When cubic perovskite LaCoO₃ is calculated with r2SCAN, the magnetic moment is 0.00 μB/atom. Experiment gives LaCoO3 (phase not stated) a saturation moment per atom of 0.14 μB (epitaxial film under tensile strain).

When orthorhombic Mn₂TiO₆ (Pnc2, orthorhombic) is calculated with r2SCAN+U, the shear modulus is 126 GPa and the Young's modulus is 320 GPa.